formula & system & functional & remark & result \\
\hline
amorphous SiCN:H dielectric whose H atomic fraction is 39% (represented by Si$_{36}$N$_{22}$C$_{28}$H$_{54}$) & reaction Si-H + H2O → Si-OH + H2 of one molecule with one Si-H bond, at one 1.5 Å bond picked as typical, with the attacked Si bonded to 1 H, 1 N and 2 C, and the leaving H to 1 Si, before the molecule comes & r2SCAN+rVV10 & the glass is a bond-switching model & Bader charge of the attacked Si 2.77 e; Bader charge of the leaving H -0.67 e \\
porous organosilicate glass (SiCOH) with a CH3:Si ratio of 2:3 (Si$_{27}$C$_{18}$O$_{45}$H$_{54}$ model) & reaction Si-O + HBr → Si-Br + H-O of one molecule with one Si-O bond, pre-reaction complex at one representative 1.62 Å Si–O bond, attacked Si coordinated by 3 O and 1 C, leaving O by 2 Si, Si–O–Si angle 141° & r2SCAN+rVV10 & the glass is a bond-switching model & Bader charge of the attacked Si 3.15 e; Bader charge of the leaving O -1.63 e; Bader charge of the molecule's Br -0.23 e; Bader charge of the transferred H 0.22 e \\